Calculated properties

transition-state theory on optB88-vdW//r2SCAN+rVV10 (no better than guessing on published processes) gives the initial uptake of MoO2Cl2 after the inhibitor 3-hexyne (100 Pa; a layer with a one-molecule gap in each cell wherever it stays) on bare Cu(111) versus amorphous HfO2 with 6.7 OH per nm² (precursor at 10 Pa) (remark: r2SCAN+rVV10 missed its lab check on sticking probabilities; first steps on ideal surfaces, not a film's selectivity; one patch of a glass that a learned potential made; the limits are for a further step that takes 1 s or no time; this approach missed its lab check on selectivity; uptake on Cu(111) is rough) a lower limit of log10 of the uptake-rate ratio Cu(111)/HfO2 at 250 °C of -5.7, a lower limit of log10 of the uptake-rate ratio Cu(111)/HfO2 at 400 °C of -8.2, a lower limit of log10 of the uptake-rate ratio Cu(111)/HfO2 at 550 °C of -9.6, a maximum log10 ratio of uptake rates, Cu(111) over HfO2, at 250 °C (upper bound) of 0.0, a maximum log10 ratio of uptake rates, Cu(111) over HfO2, at 400 °C (upper bound) of -0.1 and a maximum log10 ratio of uptake rates, Cu(111) over HfO2, at 550 °C (upper bound) of -0.3.